Calculated properties

RhH in F4̄3m was studied in r2SCAN meta-GGA, where its formation energy per atom equals 0.07 eV per atom.
Within r2SCAN+U, K3NaNi2O8 in P-3m1 is found to have a formation energy per atom of -0.82 eV per atom.
Within r2SCAN meta-GGA, W₂Os₂Al₁₁ in P1̄ is found to have a formation energy per atom of -0.33 eV per atom.
ZrCuGe in Pnma was studied in r2SCAN meta-GGA, where its formation energy per atom equals -0.64 eV per atom.
Within r2SCAN meta-GGA, SrZnF4 in I41/a is found to have a formation energy per atom of -3.40 eV per atom.
Within r2SCAN+rVV10, NaBI₄ in Cmcm is found to have a formation energy per atom of -0.47 eV per atom.
Na₂CO₃ in Cc was studied in r2SCAN meta-GGA, where its formation energy per atom equals -1.88 eV per atom. When Na2CO3 (C2/m) is measured, the formation enthalpy is -272 kcal/mol (298 K).
PbBrCl in P4/nmm was studied in r2SCAN meta-GGA, where its formation energy per atom equals -1.20 eV per atom.
TbTl in Cmcm was studied in r2SCAN meta-GGA, where its formation energy per atom equals -0.49 eV per atom.
Ca₃SnN in Pnma was studied in r2SCAN+rVV10, where its formation energy per atom equals -0.96 eV per atom.
Within r2SCAN+rVV10, CaBiI in C2/m is found to have a formation energy per atom of -1.08 eV per atom.
Within r2SCAN+rVV10, Li₂Ga₂TeSe₃ in C2 is found to have a formation energy per atom of -0.95 eV per atom.
Within r2SCAN+rVV10, Ta₃Te₂ in I4/mmm is found to have a formation energy per atom of -0.29 eV per atom.
Within r2SCAN meta-GGA, LaAlN2 in P4/nmm is found to have a formation energy per atom of -1.49 eV per atom.
Within r2SCAN meta-GGA, ScRhH in P4/mmm is found to have a formation energy per atom of -0.78 eV per atom.
KTlCl₂ in P4/mmm was studied in r2SCAN+rVV10, where its formation energy per atom equals -1.73 eV per atom.